Calculated properties

- gaseous Pd(OAc)2, name: bis(acetato)palladium: ωB97X-D3(BJ) center-to-ligand Pd-O separation 2.039 Å, minimum O-Pd-O angle 64 deg, largest O–Pd–O bond angle 180 deg
- gaseous Pd(dmamp)2, dmamp: 1-dimethylamino-2-methyl-2-propoxo: PBE0-D3(BJ) d_Pd-O (central atom-ligand bond) 1.983 Å, d_Pd-N (central atom-ligand bond) 2.053 Å, intrinsic atomic orbital charge on the central Pd 0.74 e, Bader partial charge on the Pd centre 0.80 e